r²SCAN+rVV10 predicts that Sr8AuAs5 (I-4) has an electron effective mass of 2.60 m0.
r²SCAN+rVV10 gives RbI2Br4 (Fddd) a reflectance at 450 nm of 13 %, a reflectance at 550 nm of 14 %, a reflectance at 633 nm of 17 % and a reflectance at 650 nm of 16 %.
r²SCAN + spin-orbit coupling gives TlPSe2S (Immm) a valence-band spin-splitting energy of 0.00 meV, a coefficient α of the SOC-induced valence-band spin splitting of 0.00 eV Å, a conduction-band spin splitting Δc of 0.00 meV and a conduction-band spin-splitting constant α of 0.00 eV Å.
r2SCAN meta-GGA predicts that Ni2Zn3Si (Fd-3m) has a K0 of 153 GPa.
r2SCAN meta-GGA gives AgZn2Ga3 (Fddd) a N(EF) of 0.27 per eV per atom.
r2SCAN meta-GGA predicts that scandium orthophosphate (ScPO4) (P6_3mc) has a Sc-site Vzz of 0.157 ×10²¹ V/m², a Sc quadrupolar asymmetry parameter ηQ of 0.00, an absolute value of eQV_zz/h at the scandium nucleus of 0.835 MHz, a highest NQR transition frequency for Sc of 0.179 MHz and a P-site Vzz of 0.00 ×10²¹ V/m².
r2SCAN meta-GGA predicts that CuCrZrSe4 (Imma) has a magnetic moment per atom of 0.00 μB/atom.
r2SCAN meta-GGA predicts that Nb5ZnSb2 (I4/mcm) has a plasma energy ħω_p of 2.55 eV, a √⟨v_F²⟩ of 2.59 ×10⁵ m/s, a figure of merit ρ0λ of 22.9 ×10⁻¹⁶ Ω m², a lowest Drude plasma frequency of 2.35 eV, a largest intraband plasma frequency of 2.91 eV and an electrical resistivity times electron mean free path (ρ·λ) for transport along the best axis of 19.3 ×10⁻¹⁶ Ω m².
r2SCAN meta-GGA gives Sc4AgZnGa2 (R-3m) a K0 of 86 GPa.
r2SCAN meta-GGA predicts that Ce2N2Se (P-3m1) has a mean Bader basin volume V_Bader of Ce of 17.6 Å³, a mean Bader basin volume V_Bader of N of 14.6 Å³ and a mean Bader basin volume V_Bader of Se of 29.2 Å³.
r2SCAN meta-GGA predicts that Sr3PdIn2 (Pnma) has a 4d-projected electron count per Pd site in the occupied bands of 9.5, a DOS-weighted average of E − EF over occupied Pd 4d states of -2.84 eV, a 5s-projected electron count per In site in the occupied bands of 1.6, a DOS-weighted average of E − EF over occupied In 5s states of -5.29 eV, a 5p-projected electron count per In site in the occupied bands of 2.9 and a DOS-weighted average of E − EF over occupied In 5p states of -1.23 eV.
HSE06 hybrid DFT gives C16H15NOS (P1) a calculated band gap of 2.86 eV.
r2SCAN meta-GGA gives Mg2Rh5GaB2 (P4/mbm) a real part ε1 of the complex permittivity for 633 nm light of 2.1 and a dielectric loss factor ε″ at 633 nm wavelength of 16.
r²SCAN shifted to the HSE06 gap predicts that potassium aurate (KAuO2) (Pmmm) has a refractive index along the a axis at 589 nm of 2.37, a RI at 589 nm (along b) of 1.78 and a RI at 589 nm (along c) of 2.16.
r2SCAN meta-GGA predicts that FeCu5Al2 (P4/mmm) has a real part ε1 of the complex permittivity for 633 nm light of -11 and a dielectric loss factor ε″ at 633 nm wavelength of 12.
r2SCAN meta-GGA predicts that CaAuSi (P-6m2) has a Ca-site Vzz of -0.87 ×10²¹ V/m², a Ca quadrupolar asymmetry parameter ηQ of 0.00, an absolute value of eQV_zz/h at the calcium nucleus of 0.857 MHz, a highest NQR transition frequency for Ca of 0.184 MHz, a Si-site Vzz of 1.72 ×10²¹ V/m² and a Si quadrupolar asymmetry parameter ηQ of 0.00.
r2SCAN meta-GGA gives Sc4Pt3Cu (Pm) a resistivity–mean free path product along the worst axis of 29.4 ×10⁻¹⁶ Ω m².
r2SCAN meta-GGA gives Ca4IrPd (C2/c) a formation enthalpy of -0.46 eV per atom.
r²SCAN+U gives CrTa3(PO4)6 (R3) a magnetic moment per atom of 0.09 μB/atom.
r2SCAN meta-GGA predicts that Ir2HfGa (P4/mmm) has an ε2^inter(0.5 eV) of 10, an ε2^inter(0.75 eV) of 9.5, an ε2^inter(1 eV) of 10, an ε2^inter(1.25 eV) of 13, an ε2^inter(1.5 eV) of 21 and an ε2^inter(2 eV) of 13.
r²SCAN+rVV10 predicts that La2GeTe (Pmmn) has a mean net atomic charge of La from Bader analysis of 1.57 e, a mean net atomic charge of Ge from Bader analysis of -1.83 e and a mean net atomic charge of Te from Bader analysis of -1.30 e.
r2SCAN meta-GGA predicts that YCu2In3 (P6/mmm) has an ε2^inter(3 eV) of 16 and an ε2^inter(5 eV) of 5.8.
r2SCAN meta-GGA gives VPd6Cu (P4/mmm) an absolute value of eQV_zz/h at the copper nucleus of 3.39 MHz and a highest NQR transition frequency for Cu of 1.69 MHz.
r2SCAN meta-GGA predicts that MgTi4Ru5 (P4/mmm) has an average volume per atom of 14.6 Å3/atom.